hexagonal ReB2 in #194 by DFT-r2SCAN => crystallographic density Dx 12.68 g/cc, energy above the convex hull of competing phases -91 meV atom⁻¹, cohesive energy of the solid 7.03 eV per atom, density of states at the Fermi level 0.20 per eV per atom [measured: density 12.68 g/cm³ (hexagonal, theoretical density)]
Ga3 Pt5 in #65 by DFT-r2SCAN => crystallographic density Dx 16.53 g/cc, energy above the convex hull of competing phases 24 meV atom⁻¹, cohesive energy of the solid 5.18 eV per atom, density of states at the Fermi level 0.31 per eV per atom
S4 Tl4 Zr1 in #2 by r2SCAN+rVV10 => crystallographic density Dx 7.27 g/cc, energy above the convex hull of competing phases -23 meV atom⁻¹, cohesive energy of the solid 4.03 eV per atom
NaYIrO4 in Pnma by DFT-r2SCAN => crystallographic density Dx 7.34 g/cc, energy above the convex hull of competing phases 52 meV atom⁻¹, cohesive energy of the solid 5.52 eV per atom
Pt8 Ta1 in #139 by DFT-r2SCAN => crystallographic density Dx 20.85 g/cc, energy above the convex hull of competing phases -52 meV atom⁻¹, cohesive energy of the solid 6.38 eV per atom, density of states at the Fermi level 0.86 per eV per atom
Pa1 Sc1 Tc2 in #225 by r2SCAN+rVV10 => crystallographic density Dx 10.78 g/cc, energy above the convex hull of competing phases -37 meV atom⁻¹, cohesive energy of the solid 6.44 eV per atom, density of states at the Fermi level 0.65 per eV per atom
Ca1 S5 Zn4 in #156 by DFT-r2SCAN => crystallographic density Dx 3.57 g/cc, energy above the convex hull of competing phases 131 meV atom⁻¹, cohesive energy of the solid 3.42 eV per atom
Al1 Sc2 Zn2 in #65 by DFT-r2SCAN => crystallographic density Dx 4.58 g/cc, energy above the convex hull of competing phases 28 meV atom⁻¹, cohesive energy of the solid 3.35 eV per atom, density of states at the Fermi level 0.69 per eV per atom
Ag1 Cu3 In4 Te8 in #1 by r2SCAN+rVV10 => crystallographic density Dx 6.02 g/cc, energy above the convex hull of competing phases 2 meV atom⁻¹, cohesive energy of the solid 3.21 eV per atom
PuGe3 in Pm-3m by DFT-r2SCAN => crystallographic density Dx 9.94 g/cc, energy above the convex hull of competing phases 17 meV atom⁻¹, cohesive energy of the solid 4.11 eV per atom, density of states at the Fermi level 0.79 per eV per atom [measured: density 10.07 g/cm³ (AuCu3 type, X-ray)]
Mg7 Tl5 in #65 by r2SCAN+rVV10 => crystallographic density Dx 7.10 g/cc, energy above the convex hull of competing phases 20 meV atom⁻¹, cohesive energy of the solid 2.07 eV per atom, density of states at the Fermi level 0.36 per eV per atom
Ag2 Be1 Si1 Te4 in #82 by r2SCAN+rVV10 => crystallographic density Dx 5.72 g/cc, energy above the convex hull of competing phases 3 meV atom⁻¹, cohesive energy of the solid 3.29 eV per atom
As4 Ca1 Cd1 Si2 in #82 by DFT-r2SCAN => crystallographic density Dx 4.27 g/cc, energy above the convex hull of competing phases 98 meV atom⁻¹, cohesive energy of the solid 3.38 eV per atom
Ir1 Ni1 Si1 in #62 by DFT-r2SCAN => crystallographic density Dx 12.69 g/cc, energy above the convex hull of competing phases 44 meV atom⁻¹, cohesive energy of the solid 6.02 eV per atom, density of states at the Fermi level 0.66 per eV per atom
Ca1 Co2 Si3 in #63 by DFT-r2SCAN => crystallographic density Dx 4.73 g/cc, energy above the convex hull of competing phases 9 meV atom⁻¹, cohesive energy of the solid 4.76 eV per atom, density of states at the Fermi level 0.31 per eV per atom
Ga24 Nb7 Sb1 in #123 by DFT-r2SCAN => crystallographic density Dx 7.83 g/cc, energy above the convex hull of competing phases 135 meV atom⁻¹, cohesive energy of the solid 3.80 eV per atom, density of states at the Fermi level 0.28 per eV per atom
Ag2 Bi1 Y5 in #140 by r2SCAN+rVV10 => crystallographic density Dx 6.66 g/cc, energy above the convex hull of competing phases 9 meV atom⁻¹, cohesive energy of the solid 4.27 eV per atom, density of states at the Fermi level 0.89 per eV per atom
Co2 Ge2 U1 in #139 by DFT-r2SCAN => crystallographic density Dx 10.39 g/cc, energy above the convex hull of competing phases -89 meV atom⁻¹, cohesive energy of the solid 4.94 eV per atom, density of states at the Fermi level 0.49 per eV per atom
Co1 Cu2 O3 in #59 by r2SCAN+U => crystallographic density Dx 6.42 g/cc, energy above the convex hull of competing phases 46 meV atom⁻¹
Mo1 Rh2 in #62 by DFT-r2SCAN => crystallographic density Dx 11.76 g/cc, energy above the convex hull of competing phases -18 meV atom⁻¹, cohesive energy of the solid 5.76 eV per atom, density of states at the Fermi level 0.62 per eV per atom
Cs3 Te22 in #87 by r2SCAN+rVV10 => crystallographic density Dx 5.69 g/cc, energy above the convex hull of competing phases 12 meV atom⁻¹, cohesive energy of the solid 2.57 eV per atom, density of states at the Fermi level 0.25 per eV per atom
C3 Cr2 Nb2 in #166 by r2SCAN+rVV10 => crystallographic density Dx 6.92 g/cc, energy above the convex hull of competing phases 42 meV atom⁻¹, cohesive energy of the solid 6.66 eV per atom, density of states at the Fermi level 0.27 per eV per atom
Mg14AlSn in P-6m2 by DFT-r2SCAN => crystallographic density Dx 2.28 g/cc, energy above the convex hull of competing phases 40 meV atom⁻¹, cohesive energy of the solid 1.94 eV per atom, density of states at the Fermi level 0.40 per eV per atom
Ni3Pt in Pmmm by DFT-r2SCAN => crystallographic density Dx 12.93 g/cc, energy above the convex hull of competing phases 34 meV atom⁻¹, cohesive energy of the solid 4.97 eV per atom, density of states at the Fermi level 1.22 per eV per atom